Calculated properties

[r2SCAN+rVV10] C10H14MnN4O8 (space group P-1): magnetization = 0.17 T